Calculated properties

compound; symmetry; system; method; result
InBSb2; P-4m2, tetragonal; +2% biaxial strain in the (001) plane; PET-OMAD-S (machine-learned potential); minimum optical phonon frequency ω_min at the Γ point (imaginary modes negative) 63.28 cm-1
SnPtSe4; -; sheet; optB88-vdW; minimum optical phonon frequency ω_min at the Γ point (imaginary modes negative) 77.95 cm-1
Sc2GaN3; P-3m1; on the lattice of Sc2AlN3; SevenNet-l3i5 (machine-learned potential); minimum optical phonon frequency ω_min at the Γ point (imaginary modes negative) 96.82 cm-1
Cs2YAsSe; P-6m2, hexagonal; -; SevenNet-l3i5+D3(BJ) (machine-learned potential); minimum optical phonon frequency ω_min at the Γ point (imaginary modes negative) 16.25 cm-1
tungsten nitride WN2; P-6m2, hexagonal; -; DFT-PBE; "minimum optical phonon frequency ω_min at the Γ point (imaginary modes negative) 555.5 cm-1; mean clamped-ion dielectric constant 13.87; n∞ (orientational average) 3.724"
ScNbO4; P-4m2; -; MACE-MPA-0 (machine-learned potential); minimum optical phonon frequency ω_min at the Γ point (imaginary modes negative) -130.3 cm-1
FePt3Ni2 intermetallic; Pmmm, orthorhombic; -; EAM (force field); minimum optical phonon frequency ω_min at the Γ point (imaginary modes negative) 31.90 cm-1
nickel boride NiB; P63/mmc, hexagonal; +3% biaxial strain in the (0001) plane, other dimensions held; PET-OMat-S (machine-learned potential); minimum optical phonon frequency ω_min at the Γ point (imaginary modes negative) 173.1 cm-1